{"formula": "Li8Sb2Po", "sg": "Immm, no. 71", "xc": "r2SCAN meta-GGA", "energy above hull (E_hull) [meV/atom]": 19, "cohesive energy [eV atom⁻¹]": 2.60, "density [g/cc]": 3.89, "spin-orbit-corrected formation energy per atom [eV atom⁻¹]": -0.772}
{"formula": "VRu3P2", "sg": "Pmc2_1, no. 26", "xc": "r2SCAN meta-GGA", "zz component of the V electric-field-gradient tensor in its principal axis system [×10²¹ V/m²]": 4.15, "V-site field-gradient asymmetry parameter": 0.98, "modulus of the vanadium nuclear quadrupole coupling e²Qq/h [MHz]": 5.21, "max. NQR freq. (V) [MHz]": 1.00}
{"formula": "KSr2Ta3O10", "sg": "P4/mmm, no. 123", "xc": "r2SCAN meta-GGA", "modulus of the strontium nuclear quadrupole coupling e²Qq/h [MHz]": 15.1, "max. NQR freq. (Sr) [MHz]": 2.52}
{"formula": "C8H20Cu3N2O14P4", "sg": "P-1, no. 2", "xc": "r²SCAN+rVV10", "hole effective mass at 2° from the normal to the ab plane [mₑ]": 4.6, "effective hole mass parallel to b [mₑ]": 10}
{"formula": "CaCu3Ge4O12", "sg": "Im-3, no. 204", "xc": "r2SCAN meta-GGA", "depth of the opposite-spin VBM below the overall VBM [eV]": 0.11, "opposite-spin CBM relative to the overall CBM [eV]": 0.44}
{"formula": "LiScZrS4", "sg": "Imma, no. 74", "xc": "r2SCAN meta-GGA", "energy above hull (E_hull) [meV/atom]": 0.0, "cohesive energy [eV atom⁻¹]": 5.23, "density [g/cc]": 3.00}
{"formula": "Bi2CmO4Cl", "sg": "P4/mmm", "xc": "r2SCAN meta-GGA", "m* of holes parallel to the (001) plane [mₑ]": 1.4}
{"formula": "CoPO4", "sg": "Pna2_1, no. 33", "xc": "HSE06 hybrid DFT", "calculated energy band gap [eV]": 3.07}
{"formula": "SiTe2", "sg": "P21/c", "xc": "r²SCAN + spin-orbit coupling", "spin splitting ΔEVB [meV]": 0.00, "valence-band spin-splitting coefficient α [eV Å]": 0.00, "conduction-band spin splitting [meV]": 0.00, "conduction-band spin-splitting coefficient α [eV Å]": 0.00}
{"formula": "Sc3CoGa", "sg": "Fmmm", "xc": "r2SCAN meta-GGA", "largest magnetic moment from the spin density integrated over an atomic sphere [μ_B]": 0.93}
{"formula": "Sr2PtAl", "sg": "Amm2", "xc": "r2SCAN meta-GGA", "ωp [eV]": 3.66, "RMS Fermi velocity [×10⁵ m/s]": 4.93, "bulk resistivity × electron mean free path [×10⁻¹⁶ Ω m²]": 20.1, "minimum plasma energy ħω_p [eV]": 2.16, "maximum plasma energy ħω_p [eV]": 4.74, "product of bulk resistivity and mean free path (ρ0λ) along the optimal axis [×10⁻¹⁶ Ω m²]": 13.4}
{"formula": "Ba2ZnSi2", "sg": "C2/m, no. 12", "xc": "r2SCAN meta-GGA", "shortest Si–Si bond length [Å]": 2.40, "Zn–Si nearest-neighbor distance [Å]": 2.56, "Ba–Si nearest-neighbor distance [Å]": 3.29, "Ba–Zn nearest-neighbor distance [Å]": 3.37}
{"formula": "Ca2MgPd3Si4", "sg": "P-4m2, no. 115", "xc": "r2SCAN meta-GGA", "mean atomic volume [A^3/atom]": 18.1}
{"formula": "NaCrF6", "sg": "Pnma", "xc": "r²SCAN+U shifted to the HSE06 gap", "direct optical absorption onset E_onset at 1 μm⁻¹ [eV]": 2.98, "calculated onset energy in excess of the band gap Eg [eV]": 0.08, "direct optical absorption onset E_onset at 10 μm⁻¹ [eV]": 4.47, "direct absorption coefficient at 589 nm [per μm]": 0.00, "η_max of an ideal 0.5 μm thick solar cell (direct transitions only) [%]": 2.5}
{"formula": "SnIrSe4", "sg": "C2/m, no. 12", "case": "193Ir Mössbauer spectrum", "xc": "r²SCAN+rVV10", "δ(Ir) relative to metallic Ir [mm/s]": -0.63}
{"formula": "Sc6Se5", "sg": "C2/m, no. 12", "xc": "r2SCAN meta-GGA", "Bader volume averaged over Sc sites [Å³]": 14.4, "Bader volume averaged over Se sites [Å³]": 29.5}
{"formula": "Sb2O2(CO3)", "sg": "Cm", "xc": "r²SCAN+rVV10", "G [GPa]": 19.9, "modulus of elasticity [GPa]": 49.7, "Poisson's ratio ν": 0.25, "density [g/cc]": 4.94, "incompressibility K [GPa]": 26.4, "elastic anisotropy (universal index)": 2.9}
{"formula": "SrMg30FeO32", "sg": "P4/mmm, no. 123", "xc": "r²SCAN+U", "B/G": 1.31, "longitudinal wave velocity [km/s]": 9.34, "speed of sound (transverse waves) [km/s]": 5.75, "mean sound velocity vm [km/s]": 6.34, "Debye temperature [K]": 888, "κph,min [W/mK]": 2.6}
{"formula": "HfTiTaPd", "sg": "P4mm", "xc": "r2SCAN meta-GGA", "11 component of the elastic stiffness tensor in Voigt notation [GPa]": 171, "12 component of the elastic stiffness tensor in Voigt notation [GPa]": 172, "13 component of the elastic stiffness tensor in Voigt notation [GPa]": 143, "33 component of the elastic stiffness tensor in Voigt notation [GPa]": 167, "44 component of the elastic stiffness tensor in Voigt notation [GPa]": 77.2, "66 component of the elastic stiffness tensor in Voigt notation [GPa]": 73.7}
{"formula": "SrFeZnGa2", "sg": "P4/mmm, no. 123", "xc": "r2SCAN meta-GGA", "absorption cross section per particle volume (C_abs/V) for a small sphere immersed in water, 400 to 700 nm [μm²/μm³]": 12, "absorption cross section per particle volume (C_abs/V) for a small sphere immersed in water, 700 to 1350 nm [μm²/μm³]": 3.3}
{"formula": "Ni6PdPt", "sg": "P4/mmm, no. 123", "xc": "r2SCAN meta-GGA", "d ln M/d ln V": 0.76, "incompressibility K [GPa]": 214}
{"formula": "Na2MnZr2Te6", "sg": "C2/m, no. 12", "xc": "r²SCAN+rVV10", "Mn 3d orbital occupancy per atom": 5.4, "normalized first moment of the occupied Mn 3d projected density of states about the VBM [eV]": -3.26, "Zr 4d orbital occupancy per atom": 2.7, "Te 5s orbital occupancy per atom": 1.8, "normalized first moment of the occupied Te 5s projected density of states about the VBM [eV]": -10.90, "Te 5p orbital occupancy per atom": 4.7}
{"formula": "Mg2Au3Bi", "sg": "P4/mmm, no. 123", "xc": "r2SCAN meta-GGA", "mean atomic volume [A^3/atom]": 19.8}
{"formula": "Ba2CuOsO6", "sg": "I4/mmm", "xc": "r²SCAN+U", "Bader volume averaged over Ba sites [Å³]": 21.1, "Bader volume averaged over Cu sites [Å³]": 9.1, "Bader volume averaged over Os sites [Å³]": 9.8, "Bader volume averaged over O sites [Å³]": 12.0}
{"formula": "Sr2Au3Ga", "sg": "Pmm2, no. 25", "xc": "r2SCAN meta-GGA", "G [GPa]": 18.3, "modulus of elasticity [GPa]": 49.5, "Poisson's ratio ν": 0.35, "density [g/cc]": 9.14, "incompressibility K [GPa]": 49.9, "elastic anisotropy (universal index)": 0.66}
{"formula": "Sb2O5", "sg": "Cmmm, no. 65", "xc": "HSE06 hybrid DFT", "calculated energy band gap [eV]": 1.28, "measured": "Sb2O5 (phase not stated): band gap 3.0 eV (anodic passive film on the metal)"}
{"formula": "Co4Pd3", "sg": "I4/mmm, no. 139", "xc": "r2SCAN meta-GGA", "perceptual lightness L*": 88, "CIELAB a*": 0.00, "CIELAB b* (+ yellow, − blue)": 8, "metric chroma C*ab": 8}
{"formula": "NiSn2Te2F2", "sg": "P-4m2", "xc": "r2SCAN meta-GGA", "ε1 at 633 nm": 8.8, "ε″(633 nm)": 11}
{"formula": "SrCdBi2", "sg": "I4/mmm, no. 139", "xc": "r²SCAN+rVV10", "Bader volume averaged over Sr sites [Å³]": 20.8, "Bader volume averaged over Cd sites [Å³]": 23.7, "Bader volume averaged over Bi sites [Å³]": 39.6}
{"formula": "BaSrAl", "sg": "I4mm, no. 107", "xc": "r2SCAN meta-GGA", "bulk modulus [GPa]": 17}
{"formula": "C16H19NO2S", "sg": "P-1", "xc": "r²SCAN+rVV10", "modulus of the sulfur nuclear quadrupole coupling e²Qq/h [MHz]": 5.94, "max. NQR freq. (S) [MHz]": 3.02}
{"formula": "Sc6Pd5Ge", "sg": "P2/m, no. 10", "xc": "r2SCAN meta-GGA", "mean Bader charge on scandium atoms [e]": 1.59, "mean Bader charge on palladium atoms [e]": -1.59, "mean Bader charge on germanium atoms [e]": -1.59}